First-principles data

At the rev-vdW-DF2 level, Mo(CH2CHCHCH)* → Mo* + CH2CHCHCH* on the Mo(110) surface shows a Mo-C separation at the saddle point for the dissociating bond of 3.37 Å, a ν‡ (magnitude of the imaginary frequency, fixed slab) of 59 cm-1, a q_Bader(ads) at the TS of -1.33 e and a zero-point energy correction to the forward activation energy of 0.05 eV.